tetragonal Al4GaN4As in I-4m2, +3% strain along [001], no Poisson relaxation / r2SCAN meta-GGA / index of refraction at 193 nm 2.552 / extinction coefficient κ (λ = 193 nm) 1.801
orthorhombic MgPb3Se2Te2 in Cmm2 / r2SCAN0 (remark: doubtful) / index of refraction at 193 nm 1.090
orthorhombic Ga4Al4P5As3 in Pmm2 / DFT (PBEsol) / index of refraction at 193 nm 1.172 / extinction coefficient κ (λ = 193 nm) 2.796 / directionally averaged long-wavelength refractive index 3.200
tetragonal Rh5GaAs in P4/mmm, lattice parameters set to Pt5GaAs values / DFT (PBEsol) (remark: doubtful: two programs disagree under PBEsol) / index of refraction at 193 nm 1.415
tetragonal CsAgF4 in P4/mmm / DFT (PBEsol) / index of refraction at 193 nm 1.392 / extinction coefficient κ (λ = 193 nm) 0.030
tetragonal HfAg5 in P4/mmm / r2SCAN meta-GGA (remark: doubtful: two programs disagree under PBEsol) / index of refraction at 193 nm 0.997
tetragonal HfTiRhAu3 in P4mm / DFT (PBEsol) (remark: doubtful: two programs disagree under PBEsol) / index of refraction at 193 nm 1.348
rhombohedral CaReF6 in R-3 / DFT (PBEsol) (remark: doubtful) / index of refraction at 193 nm 1.577
LaSeH in P-6m2 / DFT (PBEsol) / index of refraction at 193 nm 1.866 / extinction coefficient κ (λ = 193 nm) 2.537 / directionally averaged long-wavelength refractive index 2.887 / extraordinary minus ordinary refractive index 0.010
rhombohedral W2RuCo3 in R-3m / r2SCAN meta-GGA / index of refraction at 193 nm 1.216
orthorhombic Au3InSb2 in Cmcm / DFT (PBEsol) (remark: doubtful: two programs disagree under PBEsol) / index of refraction at 193 nm 0.960
hexagonal YGaCO in P6_3mc / DFT (PBEsol) / index of refraction at 193 nm 2.273 / extinction coefficient κ (λ = 193 nm) 1.854 / directionally averaged long-wavelength refractive index 2.804 / extraordinary minus ordinary refractive index -0.360
tetragonal Rb2In2PbSn in P4mm / r2SCAN meta-GGA / index of refraction at 193 nm 0.425 / extinction coefficient κ (λ = 193 nm) 1.425
tetragonal Al2GaN2As in I4mm / r2SCAN meta-GGA / index of refraction at 193 nm 1.954 / extinction coefficient κ (λ = 193 nm) 2.050
Fe2Co3Ge in P-3m1 / r2SCAN meta-GGA / index of refraction at 193 nm 1.887
VCoNiSi3 in R3m, +2.25% uniaxial strain along [1-100], other dimensions held / DFT (PBEsol) / index of refraction at 193 nm 1.629 / extinction coefficient κ (λ = 193 nm) 2.692
tetragonal CdPbSeTe in P4/nmm, pressurized to 3 GPa / DFT (PBEsol) / index of refraction at 193 nm 1.233 / extinction coefficient κ (λ = 193 nm) 1.774
Pd5AgP in P4/mmm / DFT (PBEsol) (remark: doubtful: two programs disagree under PBEsol) / index of refraction at 193 nm 1.309
cubic Sr2HgGe in Pm-3m / TASK / index of refraction at 193 nm 1.483
Hg3ZnS3Te in Pm / PBE0 / index of refraction at 193 nm 1.889 / extinction coefficient κ (λ = 193 nm) 1.137
rhombohedral NaBrF2 in R-3m, (0001) biaxial strain, ε = -3.6% / DFT (PBEsol) (remark: doubtful: two programs disagree under PBEsol) / index of refraction at 193 nm 1.256 / extinction coefficient κ (λ = 193 nm) 2.367
trigonal Mg6Rh2Pt in P-3m1 / DFT (PBEsol) (remark: doubtful: two programs disagree under PBEsol) / index of refraction at 193 nm 0.930
orthorhombic In3Ga3PSb5 in Pmm2 / DFT (PBEsol) (remark: doubtful) / index of refraction at 193 nm 0.566
monoclinic Tl2Al2Se3S in Pm / DFT (PBEsol) (remark: doubtful) / index of refraction at 193 nm 1.622
tetragonal Pd12AuSn3 in P4/mmm / r2SCAN meta-GGA (remark: doubtful: two programs disagree under PBEsol) / index of refraction at 193 nm 1.341
orthorhombic ordered Sn0.5Si0.5C3 in Amm2, +2% strain along [010], no Poisson relaxation / r2SCAN+rVV10 / index of refraction at 193 nm 1.111 / extinction coefficient κ (λ = 193 nm) 0.934
Ag3Sn2Sb in P4/mmm / vdW-DF2 / index of refraction at 193 nm 0.580 / extinction coefficient κ (λ = 193 nm) 1.682
tetragonal ordered Ga0.8Al0.2P in I-4m2, pressurized to 1.5 GPa / DFT (PBEsol) (remark: doubtful) / index of refraction at 193 nm 1.134
tetragonal Fr2PtF5 in P4/mmm / r2SCAN meta-GGA / index of refraction at 193 nm 1.861 / extinction coefficient κ (λ = 193 nm) 0.114
hexagonal Ca3As2 in P6_3/mmc / DFT (PBEsol) / index of refraction at 193 nm 1.221 / extinction coefficient κ (λ = 193 nm) 1.558 / directionally averaged long-wavelength refractive index 2.578
monoclinic PdPtCu2O4 in P2/m, -3% axial strain in the [001] direction / r2SCAN meta-GGA / index of refraction at 193 nm 1.038 / extinction coefficient κ (λ = 193 nm) 1.159
tetragonal FePdSb in P4/nmm / r2SCAN meta-GGA / index of refraction at 193 nm 1.508 / extinction coefficient κ (λ = 193 nm) 2.088